Simulation summary

r2SCAN predicts that the (210) surface of SnS2 (space group Fd-3m) (ending in 0.5 S (out of SnS2) over SnS1.5 (out of SnS2) and SnS2, from the bulk band edges) has an electron affinity (EA) of 4.98 eV. In the lab, SnS2 (P-3m1) shows an electron affinity of 4.16 eV (single crystal, 300 K, slight surface contamination, possible band bending, XPS and IPES).
HSE06 predicts that a nitrogen-on-oxygen substitution (N_{O}) in β-Lu2Si2O7 (2c site (0, 0, 0.5)) has an emission linewidth at 300 K for electron capture by the 0 charge state of 0.82 eV.
r2SCAN predicts that the random-alloy phase of Cu3V0.5P1.5O8 (space group P-1) has a mean separation between nearest-neighbor vanadium and oxygen atoms of 1.72 Å and a mean separation between nearest-neighbor phosphorus and oxygen atoms of 1.55 Å.
r²SCAN with HSE06 band edges predicts that Li on Mg's site in akimotoite (MgSiO3) (space group R-3) (remark: further charges may be stable) has a zero-phonon energy for electron capture at a centre of charge 0 of 6.46 eV, a reorganisation energy λ for electron capture by a centre of charge 0 of 1.46 eV, an avg. phonon energy (e⁻ capture at q = 0) of 81 meV, a lower bound on the HR factor for electron capture at charge 0 of 18.1, a classical NMP barrier (e⁻ capture, initial charge state 0) of 4.27 eV and a luminescence peak if a centre of charge 0 captures an electron radiatively of 5.00 eV.
r2SCAN predicts that the (100) surface of C15 Co2Y (top layer a half-occupied layer of Y, then 2 Co) has a Δz of surface Y (positive away from the slab center) of -0.01 Å.
r2SCAN predicts that the (0001) surface of Ni5P2 (space group P63cm) (ending in 3 Ni over 2 P) has an electron work function of 4.33 eV.
r2SCAN gives the (010) surface of Sr2InIrO6 (space group P21/c) (ending in O over O) a surface energy of 1.35 J/m^2.
HSE06 predicts that the complex formed by a zinc-on-gallium substitution and a gallium vacancy (Zn_{Ga}–V_{Ga}) in zinc blende GaP (remark: Zn_Ga–v_Ga can rearrange into a lower defect) has a total magnetisation (charge state -3) of 1 μ_B and a total magnetisation (charge state -4) of 0 μ_B.